DFT results

| crystal | symmetry | functional | remark | net magnetization [μ_B/atom] |
|---|---|---|---|---|
| rubidium chromium vanadium oxide (RbCrV2O7) | P2/c | r2SCAN | the magnetic order is undecided | 0.27 |
| FeCo3Ni3 intermetallic | R3m | r2SCAN | - | 1.48 |
| chromium tungsten oxide (CrWO4) | Cmmm | r2SCAN | - | 0.00 |
| Cu2TiTe3 | C2/m | r2SCAN+rVV10 | - | 0.00 |
| rubidium dysprosium copper selenide (RbDy2CuSe4) | Cmcm | r2SCAN | 4f moments left out | 0.00 |
| alpha-CoSn3 | - | r2SCAN+rVV10 | - | 0.00 |
| CaPdBi2 intermetallic | P4/nmm | r2SCAN+rVV10 | - | 0.00 |
| WFe2 | P63/mmc | r2SCAN | - | 1.73 |
| Bi3Te2S | P-3m1 | rev-vdW-DF2 | - | 0.00 |
| Zr6Pd7Al16 | Fm-3m | r2SCAN | - | 0.00 |
| Tl2ThTe3 | C2/m | r2SCAN+rVV10 | - | 0.00 |
| fluorite-type radium difluoride | - | r2SCAN+rVV10 | - | 0.00 |
| strontium cadmium oxide (Sr3CdO4) | Pm-3m | r2SCAN | - | 0.00 |
| BaBe2(PO4)2 | P-3m1 | r2SCAN0 | - | 0.00 |
| skutterudite CeRu4Sb12 | - | r2SCAN | - | 0.00 |
| strontium manganese nitride (SrMnN2) | P21/c | r2SCAN | - | 0.00 |
| nickel chromium titanium sulfide (NiCrTiS4) | Cm | r2SCANh | - | 0.00 |
| RbSc5Te8 | C2/m | r2SCAN+rVV10 | - | 0.00 |
| TiPo | P63/mmc | r2SCAN | - | 0.00 |
| V5P2N | Pbam | r2SCAN | - | 0.00 |
| magnesium iron gallium oxide (MgFeGaO4) | Imma | r2SCAN+U | - | 0.00 |
| silver iron vanadium oxide (Ag3FeV2O8) | C2/c | r2SCAN+U | - | 0.00 |
| strontium platinum germanide (SrPt4Ge2) | P42/mnm | r2SCAN | - | 0.00 |
| Bi6TaO12 | R-3 | r2SCAN | - | 0.00 |
| Zr6Rh7Al16 intermetallic | Fm-3m | r2SCAN | the magnetic order is undecided | 0.08 |
| Cr4AlGeC2 | P-6m2 | r2SCAN | - | 0.00 |
| cubic K2TeBr6 | Fm-3m | r2SCAN+rVV10 | - | 0.00 |
| rubidium scandium sulfide (RbScS2) | R-3m | r2SCAN | - | 0.00 |
| ilmenite-type MgMnO3 | - | r2SCAN+U | - | 0.60 |
| cesium telluride (CsTe4) | P21/c | r2SCAN+rVV10 | - | 0.00 |
| PdInSb | F-43m | r2SCAN+rVV10 | - | 0.00 |
| copper molybdenum oxide (Cu3Mo2O9) | P21/m | r2SCAN | - | 0.00 |